amorphous Si2N2O with 1.7 NH2, 3.4 OH and 3.4 NH per nm², etch step (*N)(*O)2SiF + HF(g) + HF(g) → (*N)(*O)SiF2 + *OH + HF(g) (HF breaking the Si-O back bond, with a second HF as the proton's relay), at the Si that starts bonded to F at 1.59, O at 1.62, O at 1.62 and N at 1.70 Å, whose 1.62 Å bond breaks, 1.18 nm² cell by RPBE//r2SCAN+rVV10 (remark: r2SCAN+rVV10 missed its lab check on barriers; its edge-sharing tetrahedra may be unusually reactive; one patch of a glass that a learned potential made; one site of one small amorphous model; the surface is metastable, as it has a lower form) → activation barrier (from the adsorbed state) 1.52 eV, transition-state energy (relative to the separated reactants) 0.66 eV, reverse barrier (from the adsorbed products) 0.96 eV
cubic Sc2O3 in Ia-3, cubic, H in an interstitial position adjacent to substitutional N on the O site, ground-state structure at each charge state q by r²SCAN (remark: not checked against measurements) → relaxation volume (charge 0) 3.3 Å³, slope of the formation energy with tensile biaxial strain in the (001) plane (charge 0, minimum over orientations) -55 meV/%, slope of the formation energy with tensile biaxial strain in the (001) plane (charge 0, maximum over orientations) -22 meV/%, slope of the formation energy with tensile strain under uniaxial stress along [110] (charge 0, minimum over orientations) -39 meV/%, slope of the formation energy with tensile strain under uniaxial stress along [110] (charge 0, maximum over orientations) 3 meV/%
oxygen vacancy in 4:1:1 amorphous In-Sn-Zn oxide (In:Sn:Zn cation ratio), averaged across sites by DD-PBE0 (remark: a learned potential made the glass; not checked against measurements; only 5 of 24 sites gave a value; in r2SCAN it would probably ionise first at most sites; a larger cell would probably lower r2SCAN's barrier at most sites) → lowest single-hop barrier (charge 0, the vacancy moves) 1.86 eV
water-induced Si–O bond scission in aqueous Si(OSiH3)(OH)2-OSiH3 (a molecular model of SiO2), with 1 more explicit water, in pure H2O, adduct-forming associative path by LC-ωPBE-D3(BJ)/SMD//B3LYP-D4 (remark: this method missed its lab check; the change with temperature is unreliable) → log10 of the Eyring rate per bond in s⁻¹ (80 °C, in pure water) -5.1, log10 of the Eyring rate per bond in s⁻¹ (160 °C, in pure water) -3.5
La2O3 in non-crystalline form, reaction La-O + H2O → La-OH + H-O of one molecule with one La-O bond, at one 2.39 Å bond selected for low product energy, attacked La coordinated by 6 O, leaving O by 3 La, La–O–La angles of 105° and 106° to the breaking bond by rev-vdW-DF2 on r2SCAN+rVV10 geometries (remark: the same calculation in r2SCAN+rVV10 missed its lab check on reaction energies; a learned potential made the glass; other bonds change too; the search is unsure in glasses with a metal; the molecule falls apart with no barrier; the attacked bond doesn't fully break) → reaction energy (from the free gas and the empty glass, negative if favourable) -1.89 eV
interface-near V_Si beneath pseudomorphically strained Ge on Si(001), site bonded to 2 Ge + 2 Si, 0.7 Å into Si from interface 1 by HSE06 (remark: one site in one model; a nearby site is lower; a lower state of another sort isn't counted; this method missed its lab check) → effective correlation energy U (charge -1) 0.32 eV
step NH3* + O* → NH2* + OH* on NiAl(100) with Al termination by harmonic transition-state theory on r2SCAN+rVV10//rev-vdW-DF2 (remark: the same calculation in rev-vdW-DF2 missed its lab check on barriers) → log10 of the backward rate constant in s⁻¹ (300 °C, per site at unit coverages) 8.2
aluminum and molybdenum co-doped Hf0.5Zr0.5O2, monoclinic P21/c polymorph, 12.5% and 6.25% of cation sites respectively, zero stress, one Hf13Zr13Al4Mo2O64 special quasirandom structure (SQS) by r²SCAN (remark: not checked against measurements) → shortest edge of the pseudocubic cell 5.085 Å, middle edge of the pseudocubic cell 5.100 Å, longest edge of the pseudocubic cell 5.338 Å
abstraction reaction SnCl2 + GeH3 → SnCl + GeH3Cl in the gas phase by ωB97X-D3(BJ) → Hirshfeld charge on the Sn in the first product 0.26 e, Ge-Cl distance (new bond in the second product) 2.15 Å, Ge-Cl Mayer bond order (new bond in the second product) 1.01, Hirshfeld charge on the Ge in the second product 0.33 e
clean Si(001)-2×1, reaction GeH3CH3(g) → GeH2CH3* + H* (dissociative adsorption) at facing atoms of two dimer rows (bare Si and bare Si), 2.36 nm² cell by rev-vdW-DF2//r2SCAN+rVV10 (remark: r2SCAN+rVV10 missed its lab check on barriers; a state with two lone dangling bonds may have a lower, spin-polarized form; the saddle may be that of another motion) → activation barrier (from the adsorbed state) 0.06 eV, transition-state energy (relative to the separated reactants) -0.55 eV, reverse barrier 1.31 eV
HfO2 in Pca21, Sc on Hf's site next to Si on Hf's site, charge -2, spin 1/2, about C1 symmetry, nucleus: Sc with 7 O at 2.13 to 2.35 Å, part of the defect, 3.25 Å from the atom with the most spin by PBEsol on HSE06 geometries (remark: the electron may be partly the host's own) → net spin on the atom (in its Voronoi cell) 0.011 electrons
hafnon (HfSiO4), substitutional Fe on the Hf site, charge +1, spin 7/2, about C1 symmetry, nucleus: Si with 4 O at 1.60 to 1.66 Å, 3.32 Å from the atom with the most spin by DD-PBE0 on HSE06 geometries (remark: the isotropic part lacks core polarization) → isotropic ²⁹Si hyperfine coupling a 5.66 MHz, axial ²⁹Si hyperfine coupling b (A∥ = a + 2b) -0.32 MHz
3C-SiC in F-43m, cubic, substitutional P on the Si site adjacent to a C-on-Si antisite defect, 3C polytype, charge state +1, point group Cs by RPBE at r2SCAN's lattice → mean distance from C to 4 C neighbours (for the defect's C) 1.673 Å, mean distance from P to 4 C neighbours (for the defect's P) 1.840 Å
ZnTe, substitutional Ni on the Zn site, ground-state structure at each charge state q by HSE06 (remark: not checked against measurements) → lowest principal value of the elastic dipole (positive if it expands the crystal) (charge -1, Fermi level at the valence band top) -3.4 eV, middle principal value of the elastic dipole (positive if it expands the crystal) (charge -1, Fermi level at the valence band top) -1.9 eV, highest principal value of the elastic dipole (positive if it expands the crystal) (charge -1, Fermi level at the valence band top) -1.9 eV
amorphous phase of In-Ga-Zn-O with 1:4:1 cation stoichiometry, O atom (neighbours Ga at 1.91 Å (which has 6 O), Zn at 1.99 Å (5 O), In at 2.10 Å (6 O)), non-defective cell, melt-quench realization 4, spectrum broadened by 1 eV, photon energies calibrated using the experimental ZnO peak by r2SCAN with half a core hole (remark: not checked against measurements; a learned potential made the glass) → peak cross-section of the O K-edge absorption (1st of 4 peaks) 0.85 Mb, peak cross-section of the O K-edge absorption (2nd of 4 peaks) 0.92 Mb, peak cross-section of the O K-edge absorption (3rd of 4 peaks) 1.01 Mb, peak cross-section of the O K-edge absorption (4th of 4 peaks) 0.40 Mb
monoclinic (P21/c) Hf0.5Zr0.5O2 with Sc on 6.25% of cation sites and H on 3.12% of anion sites, zero stress, one Hf15Zr15Sc2O62H2 special quasirandom structure (SQS) by r2SCAN+rVV10 (remark: not checked against measurements) → shortest edge of the pseudocubic cell 5.116 Å, middle edge of the pseudocubic cell 5.189 Å, longest edge of the pseudocubic cell 5.283 Å
third transition state in the aqueous cleavage of the Si-H bond of Si(OH)3-H by acid hydrolysis with H3O⁺, 3 further explicit waters, etchant at 1 mol/L, associative path; at this point: Si-H breaks and 2 H transfers by ωB97M-V/SMD//B3LYP-D4 → Si-H Wiberg bond order (bond to the leaving group) 0.35, intrinsic atomic orbital charge on the central Si 1.82 e, intrinsic atomic orbital charge on the leaving H -0.24 e
cubic Y2O3 in Ia-3, cubic, substitutional N on the O site adjacent to substitutional Al on the Y site, charge -1, on the Y site with 6 O at 2.25 to 2.33 Å, atom: N with 1 Al at 1.91 Å and 3 Y at 2.32 to 2.38 Å, part of the defect by r2SCAN ΔSCF (remark: such values missed their lab check) → core-level N 1s binding-energy shift (relative to N on O's site at charge -1) 0.34 eV, initial-state part of the N 1s shift (relative to N on O's site at charge -1) 0.27 eV, final-state (screening) part of the N 1s shift (relative to N on O's site at charge -1) 0.07 eV
reaction NiCp(NO)* → Ni(Cp)* + NO* on Ni/Si-terminated NiSi(111) precovered with 2.6 N(CH3)2 per nm², slab cell with a surface area of 1.16 nm² by rev-vdW-DF2 (remark: this method missed its lab check on clean surfaces' barriers; the layer rearranges into a higher form than its reference, and a lower one may exist; an adsorbed state may be short-lived) → activation barrier from the adsorbed reactant 0.70 eV
Zn adatom on Mo(100) by transition-state theory on RPBE with PBEsol's prefactor (remark: the same calculation in r2SCAN+rVV10 missed its lab check on barriers; the prefactor is assumed, and may be tenfold off) → rate per path of exchange with a surface atom (25 °C) 2.9e-09 s⁻¹, rate per path of exchange with a surface atom (100 °C) 5.4e-05 s⁻¹, rate per path of exchange with a surface atom (250 °C) 3.9 s⁻¹, rate per path of exchange with a surface atom (400 °C) 1900 s⁻¹
amorphous ternary oxide containing indium and zinc in a mole ratio of 1 to 5, Zn atom (bonded to 4 O; 3.52 Å from the defect) at an O vacancy holding two H (charge +2; as one H on metal and a hydroxyl; the missing O was bonded to 4 Zn; nearest metals Zn at 1.9 Å, Zn at 2.0 Å, Zn at 2.2 Å, Zn at 2.4 Å and Zn at 2.7 Å) by r²SCAN (remark: such values missed their lab check; a learned potential made the glass) → quadrupole coupling C_Q of ⁶⁷Zn 17.6 MHz, field-gradient asymmetry η 0.48
aqueous equilibrium [Fe(C4H4O6)(H2O)3] + 2 H2O ⇌ [Fe(C4H4O6)(OH)(H2O)4]⁻ + H⁺, ligand, in any protonation state: L-tartrate by r2SCAN-D4/SMD//B3LYP-D4 with 12 explicit outer waters (remark: the same calculation in ωB97M-V/SMD missed its lab check; the method's mean absolute error on like measurements is 2.6 log units) → pKa at 25 °C 7.4
pristine Pt(111) surface, reaction C5H5* + H* → CpH (ligand's removal by adsorbed hydrogen; following CpH → C5H5* + H*), in-plane supercell area 1.07 nm² by r2SCAN+rVV10 (remark: its electronic state is in doubt) → Bader charge of the reacting H atom at the transition state 0.04 e
NH2/H-terminated GaN(10-10) (one NH2 per surface Ga, one H per surface N), reaction N-GaMe2* + N → N-GaMe(CH2)* + NH (hydrogen abstraction by a radical; following N-H* + GaMe3 → N-GaMe2* + CH4; the grafted Ga is bonded to one N and one NH2 of the surface), A_cell = 0.99 nm² by transition-state theory on HSE06-D3(BJ)//r2SCAN+rVV10 (remark: not checked against measurements; the products lie above the transition state) → log10 of the rate of crossing the barrier in s⁻¹ (from the gas at 1 Torr, per free site, 100 °C) -2.7, log10 of the rate of crossing the barrier in s⁻¹ (from the gas at 1 Torr, per free site, 200 °C) -1.1, log10 of the rate of crossing the barrier in s⁻¹ (from the gas at 1 Torr, per free site, 300 °C) 0.0, log10 of the rate of crossing the barrier in s⁻¹ (from the gas at 1 Torr, per free site, 400 °C) 0.8
amorphous MgSiO3, one He atom, at one cell's bottleneck, in a ring of 3 Mg, 3 Si and 6 O atoms, centred 1.73 Å from the nearest atom of the undisturbed glass, closest contact He to Mg 1.93 Å by transition-state theory on r2SCAN+rVV10 (remark: not checked against measurements; a learned potential made the glass; uncertain by an order of magnitude or more; a real film may be far more permeable) → log10 of the permeability in mol/(m s Pa) (that cell's, dilute gas, 25 °C) -33.2, log10 of the permeability in mol/(m s Pa) (that cell's, dilute gas, 200 °C) -26.0, log10 of the permeability in mol/(m s Pa) (that cell's, dilute gas, 400 °C) -22.3, log10 of the permeability in mol/(m s Pa) (that cell's, dilute gas, 900 °C) -18.5
fluorinated wurtzite ZnO(10-10) (F coverage 11.9 nm⁻²), N atom (bonded to 2 C and Si, and to Zn of the surface) of intact adsorbed SiMe2(NMe2)2, at a coverage of 0.75/nm² by PBEsol ΔSCF on r2SCAN+rVV10 geometries (remark: not checked against measurements; the surface is metastable, as it has a lower form; a bond of the surface opens) → core-level N 1s binding-energy shift (relative to N bonded to 2 C and Si in gaseous SiMe2(NMe2)2) 1.84 eV
TaKO3 in Pm-3m, cubic, cubic perovskite structure, stretched along [111] with the remaining stresses relaxed to zero by r²SCAN (remark: not checked against measurements; run without spin, though a magnetic state lies lower at the highest stress; approximate; only a few wavevectors were tested) → true stress at the first instability (by a soft phonon) 2.19 GPa, engineering tensile strain at the first instability 0.8 %
InN, Pt in an interstitial position by r2SCAN with HSE06 band edges (remark: a lower state may be missing; a further charge may be stable; this method missed its lab check) → highest stable charge 2 e, lowest stable charge 0.00 e
antipolar orthorhombic (Pbca) HfO2 with Y on 6.25% of the cation sites and Ta on 6.25% of the cation sites, clamped to the polar phase's (001) plane at -2% biaxial strain, in its own lowest orientation, one quasi-random Hf28Y2Ta2O64 cell by r2SCAN+rVV10 → mean Bader charge of Y 2.25 e, mean Bader charge of Hf 2.73 e, mean Bader charge of Ta 3.04 e, mean Bader charge of O -1.36 e
regular Si-Si bond decorated with 2 H near the Si(001)/Si4O5N2 interface, z = 0.1 Å into amorphous Si4O5N2, with z = 0 at interface 2 by HSE06 (remark: one site in one model; a lower state of another sort isn't counted; not checked against measurements) → binding energy (positive if bound) relative to 2 separate atoms of interstitial H 5.5 Å into the Si (Fermi level at the VBM of Si) 0.81 eV, binding energy (positive if bound) relative to 2 separate atoms of interstitial H 5.5 Å into the Si (Fermi level at mid-gap of Si) 1.94 eV, binding energy (positive if bound) relative to 2 separate atoms of interstitial H 5.5 Å into the Si (Fermi level at the CBM of Si) 1.89 eV
solid Mn(C5H5)(C3F4)(CO)2 (C3F4 has SMILES FC(F)=C=C(F)F), P-1 molecular crystal with 2 formula units in the primitive unit cell by r2SCAN-D4//rev-vdW-DF2 (remark: the same calculation in rev-vdW-DF2 missed its lab check on differences between like compounds; melting and decomposition are ignored; this method overstates metal-organics' vapor pressures, on average over tenfold) → log10 of the vapor pressure in Pa (0 °C) 0.1, log10 of the vapor pressure in Pa (25 °C) 1.5, log10 of the vapor pressure in Pa (50 °C) 2.7, log10 of the vapor pressure in Pa (100 °C) 4.5, sublimation temperature at a vapor pressure of 1 Torr 311 K
SiO2 on Si(001) (model 2), Si dangling bond (backed by three Si, a model of the Pb1 centre) near the interface, 1.1 Å into the Si from interface 2, total charge +1, reaction: Si-H → H in one of that atom's back bonds by r2SCAN + harmonic transition-state theory (remark: one path at one site in one model; only H's modes are counted; no tunnelling; the same calculation in HSE06 missed its lab check) → kinetic isotope effect on the reverse rate, hydrogen over deuterium (at 125 °C) 1.6, kinetic isotope effect on the reverse rate, hydrogen over deuterium (at 400 °C) 1.5